Calculated properties

the vanadium nickel arsenide V2Ni9As (P4/mmm) was studied in r²SCAN, where its ω_p equals 2.41 eV, its RMS Fermi velocity equals 1.70 ×10⁵ m/s, its ρ_0 × λ equals 16.6 ×10⁻¹⁶ Ω m², its minimum unscreened plasma frequency equals 1.73 eV, its maximum plasma energy ħω_p equals 2.68 eV and its figure of merit ρλ along the optimal transport axis equals 13.0 ×10⁻¹⁶ Ω m².

ZrCu2Ge2 (I4/mmm) was studied in r²SCAN, where its ω_p equals 4.22 eV, its RMS Fermi velocity equals 5.73 ×10⁵ m/s, its ρ_0 × λ equals 17.1 ×10⁻¹⁶ Ω m², its minimum unscreened plasma frequency equals 4.03 eV, its maximum plasma energy ħω_p equals 4.57 eV and its figure of merit ρλ along the optimal transport axis equals 13.8 ×10⁻¹⁶ Ω m².